First-principles data

DFT (PBEsol) run on HfZr2MoN4 [P2/m, no. 10] finished: ΔE_f = -1.53 eV atom⁻¹
PET-OMat-S (machine-learned potential) run on Hf4AsN2S [P-6m2] finished: arithmetic mean of the Voigt and Reuss shear moduli = 104.6 GPa, VRH Young's modulus = 261.5 GPa, elastic stiffness constant C11 = 279.3 GPa, elastic stiffness constant C12 = 105.4 GPa, elastic stiffness constant C13 = 120.3 GPa, elastic stiffness constant C33 = 325.4 GPa
DFT (r2SCAN) run on LaRh2Si2C [I4/mmm, no. 139] finished: mean atomic volume = 16.2 Å³/atom
DFT (r2SCAN) run on BaScAgS2Se [Cmcm, no. 63] finished: maximum first-shell Se–neighbour separation r_max = 2.794 Å
HISS run on Zn3CdSn8 [Pm-3m, no. 221] (remark: doubtful: differences from other cells or methods may come from unequal k-meshes, smearings or other settings) finished: wavenumber of the lowest-lying optical phonon at the Brillouin zone centre (negative if imaginary) = 42.22 cm-1
DFT (r2SCAN) run on KBiW2O8 [I-4, no. 82], lattice parameters set to AgBiW2O8 values finished: ε_s = 31.3
DFT (LDA) run on MoCoRh5Ga [Pmmm, no. 47] finished: DOS within ~0.4 eV of E_F = 0.889 states/eV per atom
DFT (r2SCAN) run on Hf3Pb [Pm-3m, no. 221] finished: DOS within ~0.2 eV of E_F = 0.829 states/eV per atom, average v_F = 3.343 10⁵ m/s